r2SCAN shifted to the HSE06 gap predicts that Ga1 Li1 O8 W2 (P2/c) has an onset of direct absorption at 1 per μm of 4.75 eV, a calculated onset above band gap of 0.04 eV, an onset of direct absorption at 10 per μm of 4.92 eV, a direct absorption at 589 nm of 0.00 per μm and an efficiency of an ideal solar cell 0.5 μm thick by direct absorption of 0.0 %.
r2SCAN+U predicts that Br6 Ce2 K1 (C2/m) has an electron mass (along b) of 4.9 m_e and an electron mass (along a) of 13 m_e.
r2SCAN+U gives Ba4CeMn3O12 (R-3m) a nearest neighbours (Mn–O) of 1.86 Å, a nearest neighbours (Ce–O) of 2.21 Å and a nearest neighbours (Ba–O) of 2.82 Å.
DFT (r2SCAN) predicts that Co5 Ni1 (Amm2) has a bulk modulus of 227 GPa.
r2SCAN+rVV10 predicts that C13H14N2O4S2 (P21) has an energy above hull of 219 meV/atom, a cohesive energy of 4.82 eV/atom and a density of 1.61 g/cm³.
r2SCAN+U predicts that MgNiPtO4 (Imma) has a mean Bader charge (Mg) of 1.75 e, a mean Bader charge (Ni) of 1.32 e, a mean Bader charge (Pt) of 1.59 e and a mean Bader charge (O) of -1.17 e.
r2SCAN+rVV10 predicts that As3 Pt1 Te4 Y8 (R-3m) has a states at Fermi level with spin-orbit coupling of 0.46 per eV per atom.
DFT (r2SCAN) predicts that Ag1 F6 Sr1 Zn1 (C2/c) has an energy above hull of 69 meV/atom, a cohesive energy of 3.93 eV/atom and a density of 4.51 g/cm³.
DFT (r2SCAN) predicts that Ag5Ge2O6 (P-31m) has a mean Bader basin volume (Ag) of 15.9 Å³, a mean Bader basin volume (Ge) of 6.8 Å³ and a mean Bader basin volume (O) of 11.5 Å³.
r2SCAN+rVV10 shifted to the HSE06 gap predicts that Ag1 Ce1 Cs1 S3 (Cmcm) has a refractive index at long wavelengths of 2.45, an electronic permittivity of 6.00, a refractive index at 589 nm of 3.01, a birefringence at long wavelengths of 0.340, a birefringence at 589 nm of 0.953 and an onset of direct absorption at 1 per μm of 2.07 eV.
DFT (r2SCAN) predicts that Ir4Ga3Al (P4/mmm) has a mean Bader charge (Ir) of -1.23 e, a mean Bader charge (Ga) of 0.88 e and a mean Bader charge (Al) of 2.28 e.
r2SCAN+rVV10 shifted to the HSE06 gap gives B2 Cs2 O6 Zr1 (R-3m) an onset of direct absorption at 1 per μm of 6.20 eV, a calculated onset above band gap of 1.01 eV, an onset of direct absorption at 10 per μm of 6.54 eV, a direct absorption at 589 nm of 0.00 per μm and an efficiency of an ideal solar cell 0.5 μm thick by direct absorption of 0.0 %.